r²SCAN+rVV10 predicts that C₇H₃N₂NaO₆ (space group P3₁21, no. 152) has a B/G ratio of 1.81, a longitudinal speed of sound of 4.73 km/s, a v_t of 2.66 km/s, an average sound velocity of 2.96 km/s, a θ_D of 399 K and a lower limit of lattice thermal conductivity of 1.1 W/(m K).

DFT (r2SCAN) gives Eu₂O₂Br (space group C2/m, no. 12) a ρλ figure of merit along the worst transport axis of 240 ×10⁻¹⁶ Ω m² and a transport spin polarization P_t of 100 %.

DFT (r2SCAN) predicts that LaMgAuGe₂ (space group I4̄m2, no. 119) has a ρλ figure of merit along the worst transport axis of 27.0 ×10⁻¹⁶ Ω m².

DFT (r2SCAN) predicts that MnFe₃ (space group P6₃/mmc, no. 194) has a volume dependence of the magnetic moment, ∂ln m/∂ln V of 0.96 and a bulk modulus of 118 GPa.

r²SCAN+rVV10 gives Sr₃Ga₂Sb₄ (space group C2/c, no. 15) an enthalpy of formation of -0.8 eV per atom.

DFT (r2SCAN) predicts that Zn₂Sn₂As₃N (space group C2, no. 5) has a real part of the relative permittivity at 633 nm of 12 and an imaginary part of the relative permittivity at 633 nm of 9.1.

r²SCAN+rVV10 gives Ag₅PtCl₁₂ (space group P1̄, no. 2) a volume of 23 Å³/atom.

r²SCAN+rVV10 gives Rb₂Tl₂SnCl₆ (space group C2/m, no. 12) an energy separation between the two highest valence bands of 0.95 eV.

DFT (r2SCAN) predicts that SrPd2Al2 (space group I4/mmm) has a density of electronic states at ε_F of 0.44 per eV per atom.

DFT (r2SCAN) predicts that Ca₂Pt (space group Fm3̄m, no. 225) has a G-modulus of 19.6 GPa, an elastic modulus (E) of 51.7 GPa, a Poisson's ratio (μ) of 0.32, a density ρ of 5.48 g cm⁻³, a bulk modulus of 47.2 GPa and a universal elastic anisotropy index of 2.2.

DFT (r2SCAN) predicts that Ag₅(PO₄)Te (space group P4/nmm, no. 129) has a bulk modulus B_0 of 67 GPa.

DFT (r2SCAN) gives CaMgAu₂Ga₂ (space group P3̄m1, no. 164) a volume of 20 Å³/atom.